First-principles data

Task: estimate the rev-vdW-DF2 result for H adsorbed on Ru(101̄0) (hydrogen overlayer of 14.4 atoms/nm² (10 per cell), most loosely bound atom at its most stable binding site, others left adsorbed).
Answer: H vibrational frequency (lowest of three modes, frozen lattice) 668 cm⁻¹, second lowest of the three H normal-mode frequencies in a rigid host 795 cm⁻¹ and highest of the three H normal-mode frequencies in a rigid host 1196 cm⁻¹